Simulation summary

O1-CoO2 (P-3m1), N substitutional on O (N_{O}), 1 out of 18; rev-vdW-DF2; density of states N(E) averaged over approximately EF ± 0.4 eV 0.871 states/eV per atom; near-EF spin polarization -33.86 %; total magnetic moment per cell 5.811 Bohr magnetons; largest on-site spin moment 0.563 Bohr magnetons
Sn2Ge3Si7 (P3m1), P substitutional on Si (P_{Si}) (site 6 of 7), doped with 14.3% phosphorus; r2SCAN; density of states N(E) averaged over approximately EF ± 0.4 eV 0.158 states/eV per atom
WHfO4 (P-421m); AM05; density of states N(E) averaged over approximately EF ± 0.4 eV 0.367 states/eV per atom
HfTaSe4, Bi substitutional on Se (Bi_{Se}) (next to 2 Hf and 1 Ta) in a sheet, doped with 4.17% bismuth; PBE; density of states N(E) averaged over approximately EF ± 0.4 eV 0.353 states/eV per atom
Cu2TlTe2 (I4/mmm), Ag substitutional on Cu (Ag_{Cu}), 1 out of 10; LDA; density of states N(E) averaged over approximately EF ± 0.4 eV 0.378 states/eV per atom
NaLiMn2S4 (Pmm2); PBE (remark: not the ground state; doubtful); density of states N(E) averaged over approximately EF ± 0.4 eV 0.390 states/eV per atom; near-EF spin polarization 50.16 %
NiSi2 (Fm-3m), Zn substituting for Ni, 25% Zn; PBE; density of states N(E) averaged over approximately EF ± 0.4 eV 0.410 states/eV per atom
Co2NiRuSi8 (I4/mmm); PBE; density of states N(E) averaged over approximately EF ± 0.4 eV 0.364 states/eV per atom